Simulation summary

When Y4Al4O11 (P1) is calculated with DFT-r2SCAN, the total (electronic + ionic) dielectric constant is 18.8.
We ran r2SCAN + SOC on holes in Pb2TeO5 (C2/c) and found that its Seebeck coefficient α for a doping density of 1e+18/cm³ at 600 K is 746 uV/K, its Seebeck coefficient α for a doping density of 1e+19/cm³ at 600 K is 548 uV/K, its Seebeck coefficient α for a doping density of 1e+20/cm³ at 600 K is 351 uV/K and its Seebeck coefficient α for a doping density of 1e+21/cm³ at 600 K is 165 uV/K.
When holes in PdGeSeS2 (C2/m) is calculated with HSE06 + SOC, the (PF/τ)_max (300 K) is 5.4 ×10¹⁰ W/(m K² s), the (PF/τ)_max (600 K) is 13 ×10¹⁰ W/(m K² s) and the (PF/τ)_max (900 K) is 24 ×10¹⁰ W/(m K² s).
When melilite-type Ho2Be2SiO7 (at T = 300 K) is calculated with DFT-r2SCAN, the median mean free path Λ of thermal energy carriers is 100 nm, the κ-weighted median phonon speed is 3.6 km s⁻¹ and the median τ_ph (heat carriers) is 23 ps.